DFT results

compound & symmetry & functional & result \\
\hline
NiNaKF$_4$ & I4mm & PBE0 & net magnetic moment μ 0.00 Bohr magnetons per atom \\
La2LuAlO6 & P4/mmm & PBE & atomic volume 13.3 Å3/atom \\